DFT results

ionizing electron–Rh(CO)2 collision in the gas phase that yields the Rh(CO) cation, a neutral CO fragment and 2 free electrons; ωB97M-V//ωB97X-D3(BJ) (remark: not checked against measurements; unsure, as CCSD(T) disagrees); 0 K thermochemical threshold energy 8.92 eV
the gas-phase ion-pair formation e⁻ + nacnac → CH3NC(CH3)CHC(CH3)N⁺ (rearranged) + CH3⁻ + e⁻, parent molecule: the neutral radical of the N,N'-dimethyl-2,4-pentanediiminato ligand; ωB97M-V//ωB97X-D3(BJ) (remark: not checked against measurements); 0 K thermochemical threshold energy 8.38 eV
dissociative electron capture by gaseous CClBr to give CBr⁻ and atomic chlorine; r2SCAN-D4//ωB97X-D3(BJ) (remark: not checked against measurements); 0 K thermochemical threshold energy 1.80 eV
MoCl(OH)⁺ formation from gas-phase MoCl2(OH) (e⁻ + MoCl2(OH) → MoCl(OH)⁺ + Cl + 2e⁻); B2GP-PLYP-D3(BJ)//ωB97X-D3(BJ) (remark: not checked against measurements); 0 K thermochemical threshold energy 11.98 eV
the gas-phase dissociative electron attachment e⁻ + InEt2(hmds) → InEt(hmds)⁻ + C2H5, hmds: bis(trimethylsilyl)amido; ωB97M-V//ωB97X-D3(BJ) (remark: not checked against measurements); 0 K thermochemical threshold energy 0.61 eV
gas-phase dissociative ionization e⁻ + MoO2Cl(OMe) → MoOCl(OMe)⁺ + O + 2 e⁻; CCSD(T)//ωB97X-D3(BJ) (remark: not checked against measurements; some of this molecule's thresholds have a large triples correction); 0 K thermochemical threshold energy 14.56 eV
gas-phase dissociative ionization e⁻ + AlMe(OH) → AlMe⁺ + OH + 2 e⁻; B2GP-PLYP-D3(BJ)//ωB97X-D3(BJ) (remark: not checked against measurements); 0 K thermochemical threshold energy 11.68 eV
gas-phase dissociative ionization e⁻ + BEt → B + C2H5⁺ + 2 e⁻; PBE0-D3(BJ)//ωB97X-D3(BJ) (remark: not checked against measurements); 0 K thermochemical threshold energy 11.85 eV
gas-phase dissociative ionization e⁻ + Si(NH2)(NMe2)2 → Si(NMe2)2 + NH2⁺ + 2 e⁻; PBE0-D3(BJ)//ωB97X-D3(BJ) (remark: not checked against measurements); 0 K thermochemical threshold energy 13.67 eV
gas-phase dissociative ionization e⁻ + GaCl3(NCMe) → GaCl3 + MeCN⁺ + 2 e⁻, NCMe: acetonitrile; r2SCAN-D4//ωB97X-D3(BJ) (remark: not checked against measurements); 0 K thermochemical threshold energy 12.61 eV
TeI + I⁻ channel of DEA to gaseous TeI2; PBE0-D3(BJ)//ωB97X-D3(BJ) (remark: not checked against measurements); 0 K thermochemical threshold energy -1.39 eV
gas-phase reaction e + C6F14 → CF3CFCF2CF2CF2CF3 + F⁺ + 2e, parent molecule: perfluorohexane; r2SCAN-D4//ωB97X-D3(BJ); 0 K thermochemical threshold energy 22.26 eV
the gas-phase dissociative electron attachment e⁻ + AlBr3(PMe3) → AlBr2(PMe3)⁻ + Br; B2GP-PLYP-D3(BJ)//ωB97X-D3(BJ) (remark: not checked against measurements); 0 K thermochemical threshold energy 3.07 eV
electron-induced dipolar dissociation of gaseous MoH2Cl4 into Cl⁻ and rearranged MoH2Cl3⁺; PBE0-D3(BJ)//ωB97X-D3(BJ) (remark: not checked against measurements; the neutral has a lower form); 0 K thermochemical threshold energy 6.75 eV
electron-impact fragmentation of RuCl(CO)4 gas into the cation Ru(CO)4⁺ and the atomic anion Cl⁻; B2GP-PLYP-D3(BJ)//ωB97X-D3(BJ) (remark: not checked against measurements); 0 K thermochemical threshold energy 6.88 eV
the gas-phase dissociative electron attachment e⁻ + Si(nPr)Cl3 → Si(nPr)Cl2⁻ + Cl; B2GP-PLYP-D3(BJ)//ωB97X-D3(BJ) (remark: not checked against measurements); 0 K thermochemical threshold energy 2.60 eV